First-principles data

a-HfO2/a-In2O3 interface with a nearby oxygen vacancy (5.4 Å from interface 1 on the amorphous HfO2 side) was studied in r2SCAN (remark: one site in one model; one charge is only metastable; the same calculation in HSE06 missed its lab check), where its (+1/0) charge transition level above the a-In2O3 VBM equals 2.28 eV.